Computed values

1. isolated neutral Zr–Lu atom pair, most stable electronic state found within the spin-unrestricted approach: scalar-relativistic r²SCAN expectation value of the total spin-squared operator S² at r = 1.4 Å 3.76, expectation value of the total spin-squared operator S² at r = 1.5 Å 3.77, expectation value of the total spin-squared operator S² at r = 1.6 Å 3.78, expectation value of the total spin-squared operator S² at r = 1.8 Å 0.78, expectation value of the total spin-squared operator S² at r = 2 Å 0.76, expectation value of the total spin-squared operator S² at r = 2.2 Å 3.91
2. isolated neutral Zn–Ge atom pair, most stable electronic state found within the spin-unrestricted approach: scalar-relativistic r²SCAN expectation value of the total spin-squared operator S² at r = 1.2 Å 2.01, expectation value of the total spin-squared operator S² at r = 1.3 Å 2.01, expectation value of the total spin-squared operator S² at r = 1.4 Å 2.01, expectation value of the total spin-squared operator S² at r = 1.5 Å 2.01, expectation value of the total spin-squared operator S² at r = 1.6 Å 2.01, expectation value of the total spin-squared operator S² at r = 1.8 Å 2.01
3. isolated neutral Cr–Sn atom pair, most stable electronic state found within the spin-unrestricted approach: scalar-relativistic r²SCAN expectation value of the total spin-squared operator S² at r = 2.2 Å 7.28, expectation value of the total spin-squared operator S² at r = 2.4 Å 6.92
4. an isolated pair of neutral Ti and Pd atoms, lowest electronic state found, spin-unrestricted: scalar-relativistic r²SCAN expectation value of the total spin-squared operator S² at r = 2 Å 2.02
5. isolated neutral Be–Pt atom pair, most stable electronic state found within the spin-unrestricted approach: scalar-relativistic r²SCAN expectation value of the total spin-squared operator S² at r = 1.6 Å 0.00
6. an isolated pair of neutral Mg and Ca atoms, lowest electronic state found, spin-unrestricted: scalar-relativistic r²SCAN expectation value of the total spin-squared operator S² at r = 2.6 Å 2.03, expectation value of the total spin-squared operator S² at r = 2.8 Å 2.04, expectation value of the total spin-squared operator S² at r = 3 Å 0.12, expectation value of the total spin-squared operator S² at r = 3.25 Å 0.04, expectation value of the total spin-squared operator S² at r = 3.5 Å 0.00
7. isolated neutral Sn–Bi atom pair, most stable electronic state found within the spin-unrestricted approach: scalar-relativistic r²SCAN expectation value of the total spin-squared operator S² at r = 1.5 Å 0.76, expectation value of the total spin-squared operator S² at r = 1.6 Å 0.76, expectation value of the total spin-squared operator S² at r = 1.8 Å 0.76, expectation value of the total spin-squared operator S² at r = 2 Å 0.76, expectation value of the total spin-squared operator S² at r = 2.2 Å 0.76, expectation value of the total spin-squared operator S² at r = 2.4 Å 0.76
8. isolated neutral Ag–Pt atom pair, most stable electronic state found within the spin-unrestricted approach: scalar-relativistic r²SCAN expectation value of the total spin-squared operator S² at r = 0.4 Å 3.76, expectation value of the total spin-squared operator S² at r = 0.45 Å 1.76, expectation value of the total spin-squared operator S² at r = 0.5 Å 1.52, expectation value of the total spin-squared operator S² at r = 0.6 Å 0.76, expectation value of the total spin-squared operator S² at r = 0.7 Å 0.76, expectation value of the total spin-squared operator S² at r = 0.8 Å 0.76
9. isolated neutral C–Rh atom pair, most stable electronic state found within the spin-unrestricted approach: scalar-relativistic r²SCAN expectation value of the total spin-squared operator S² at r = 0.45 Å 0.77, expectation value of the total spin-squared operator S² at r = 0.5 Å 0.77, expectation value of the total spin-squared operator S² at r = 0.6 Å 0.76, expectation value of the total spin-squared operator S² at r = 0.7 Å 0.75, expectation value of the total spin-squared operator S² at r = 0.8 Å 0.75, expectation value of the total spin-squared operator S² at r = 0.9 Å 0.75
10. isolated neutral Ca–Pd atom pair, most stable electronic state found within the spin-unrestricted approach: scalar-relativistic r²SCAN expectation value of the total spin-squared operator S² at r = 1.2 Å 0.00, expectation value of the total spin-squared operator S² at r = 1.3 Å 0.00, expectation value of the total spin-squared operator S² at r = 1.4 Å 0.00, expectation value of the total spin-squared operator S² at r = 1.5 Å 0.00, expectation value of the total spin-squared operator S² at r = 1.6 Å 0.00, expectation value of the total spin-squared operator S² at r = 1.8 Å 0.00
11. an isolated pair of neutral Br and Lu atoms, lowest electronic state found, spin-unrestricted: scalar-relativistic r²SCAN expectation value of the total spin-squared operator S² at r = 0.8 Å 0.00, expectation value of the total spin-squared operator S² at r = 0.9 Å 2.00, expectation value of the total spin-squared operator S² at r = 1 Å 1.01, expectation value of the total spin-squared operator S² at r = 1.1 Å 2.21, expectation value of the total spin-squared operator S² at r = 1.2 Å 2.55, expectation value of the total spin-squared operator S² at r = 1.3 Å 2.01
12. isolated neutral C–In atom pair, most stable electronic state found within the spin-unrestricted approach: scalar-relativistic r²SCAN expectation value of the total spin-squared operator S² at r = 1 Å 0.75, expectation value of the total spin-squared operator S² at r = 1.1 Å 0.75, expectation value of the total spin-squared operator S² at r = 1.2 Å 0.76, expectation value of the total spin-squared operator S² at r = 1.3 Å 0.76, expectation value of the total spin-squared operator S² at r = 1.4 Å 0.76, expectation value of the total spin-squared operator S² at r = 1.5 Å 0.77